1. α-cristobalite SiO2(101) with 4.9 F per nm², band of the Si-F stretch of F bonded to Si (mixed with the motion of the slab's own bonds; 8 modes per cell), computational cell 1.6 nm² in area: PBEsol mean bond length ⟨r⟩ of the stretching bonds 1.580 Å
2. Si(001)-2×1 with adsorbed H on all spectator sites, band of the Ge-H stretch of GeH bonded to Ge and two Si (one mode per cell) at the reacting site after the step NH3(g) → NH2* + H* (at the two atoms of one dimer (bare Ge and bare Ge)), computational cell 2.4 nm² in area: PBEsol (remark: the product may have lower forms) mean bond length ⟨r⟩ of the stretching bonds 1.545 Å